Simulation summary

intermetallic TiTa$_{2}$Nb$_{2}$Ru$_{5}$ in P4/mmm
functional: PET-MAD-S 1.6 (machine-learned potential)
energy of formation: -0.4 eV per atom

barium aluminum zirconium oxide BaAl$_{2}$ZrO$_{6}$ in P4/mmm
functional: WC
energy of formation: -3.0 eV per atom

PtPd$_{3}$Ge$_{2}$Si$_{2}$ in Pm
functional: SevenNet-l3i5 (machine-learned potential)
energy of formation: -0.5 eV per atom

ordered BiSbSe$_{1.5}$S$_{0.5}$Te in Cm
functional: PET-OMAD-S+D3(BJ) (machine-learned potential)
energy of formation: -0.2 eV per atom

Ni4Al3Sn in Im-3m
functional: GGA-PBEsol
energy of formation: -0.5 eV per atom

AgCuBi2 in Immm
functional: SCAN
remark: doubtful: it includes the strain energy of another functional's geometry
energy of formation: 0.2 eV per atom

In$_{3}$PAs$_{2}$ in P3m1
functional: MACE-MPA-0 (machine-learned potential)
energy of formation: -0.2 eV per atom

CsSb2 in Fd-3m
functional: r²SCAN
remark: doubtful
energy of formation: -0.3 eV per atom

Bi2Te in P4/nmm
functional: LDA
energy of formation: 0.1 eV per atom

lead zinc sulfide PbZnS$_{2}$ in P$\bar{4}$m2
functional: GGA-PBEsol
energy of formation: -0.5 eV per atom

In2GaAlAs4 in Pmm2
functional: MACE-MPA-0 (machine-learned potential)
energy of formation: -0.3 eV per atom

ordered Sc$_{0.25}$In$_{0.25}$Al$_{0.5}$N in P3m1
functional: GGA-PBE
remark: doubtful: it includes the strain energy of another functional's geometry
energy of formation: -1.0 eV per atom

NaSbSeTe in R3m
functional: PET-MAD-S 1.6 (machine-learned potential)
energy of formation: -0.6 eV per atom

cadmium copper oxide CdCuO$_{2}$ in P4/mmm
functional: RPBE
energy of formation: -0.6 eV per atom

intermetallic TiTaNbCo$_{9}$ in Amm2
functional: GGA-PBE
energy of formation: -0.2 eV per atom

intermetallic RuCoIr in I4mm
functional: r²SCAN
remark: doubtful: it includes the strain energy of another functional's geometry
energy of formation: 0.1 eV per atom

CoV2RuO6 in R3
functional: LDA
remark: doubtful: it includes the strain energy of another functional's geometry
energy of formation: -2.0 eV per atom

ordered In$_{0.5}$Ga$_{0.5}$Te in P4/ncc
functional: vdW-DF-cx
remark: doubtful: it includes the strain energy of another functional's geometry
energy of formation: -0.3 eV per atom

platinum titanium silicide Pt$_{4}$TiSi$_{3}$ in Pm
functional: WC
energy of formation: -0.7 eV per atom

La4BiSb in Cmmm
functional: SevenNet-l3i5 (machine-learned potential)
energy of formation: -0.8 eV per atom

terbium vanadium indium germanide TbV$_{6}$In$_{4}$Ge$_{2}$ in P6/mmm
functional: GGA-PBE
energy of formation: -0.1 eV per atom

SbGaSe$_{2}$Te in R3m
functional: optB88-vdW
remark: doubtful: it includes the strain energy of another functional's geometry
energy of formation: -0.3 eV per atom

sodium iron hafnium oxide NaFeHf$_{2}$O$_{6}$ in Amm2
functional: r²SCAN
remark: not the ground state
energy of formation: -2.7 eV per atom

intermetallic NaYBi$_{6}$ in P4/mmm
functional: GGA-PBE
remark: doubtful: it includes the strain energy of another functional's geometry
energy of formation: -0.2 eV per atom

magnesium ruthenium phosphide MgRuP$_{2}$ in R3m
functional: PW91
remark: doubtful: it includes the strain energy of another functional's geometry
energy of formation: -0.1 eV per atom

copper palladium antimonide Cu$_{3}$Pd$_{3}$Sb$_{2}$ in I$\bar{4}$m2
functional: GGA-PBEsol
energy of formation: -0.2 eV per atom

Li4Cr3ZnO8 in R-3m
functional: PBE+U
energy of formation: -2.2 eV per atom

GaB$_{3}$N$_{2}$Sb$_{2}$ in Pmm2
functional: rVV10
energy of formation: 0.5 eV per atom

HfSnS3Se in P3m1
functional: GGA-PBE
remark: doubtful: it includes the strain energy of another functional's geometry
energy of formation: -0.9 eV per atom

intermetallic Dy$_{6}$Fe$_{16}$In$_{6}$Al in Fm$\bar{3}$m
functional: GGA-PBE
energy of formation: 0.0 eV per atom

In3As2Sb in P1
functional: r²SCAN+D4
remark: doubtful: it includes the strain energy of another functional's geometry
energy of formation: -0.3 eV per atom

ordered InP$_{0.5}$As$_{0.5}$ in P3m1
functional: GGA-PBEsol
energy of formation: -0.2 eV per atom